MACE-MPA-0 (machine-learned potential) run on monoclinic SnHfSiO6 (P2), -1% isotropic strain within the (001) plane finished: volume per atom = 20.0 Å3/atom
PBE+D3(BJ) run on rhombohedral Al2NP (R3m) finished: unit-cell edge length a = 3.442 Å, c-axis length = 17.36 Å, theoretical density = 2.767 g/cm^3, nearest-neighbor distance averaged over all atoms = 2.024 Å, shortest N–neighbor distance in the first coordination shell = 1.899 Å, longest N bond length in the first coordination shell = 2.053 Å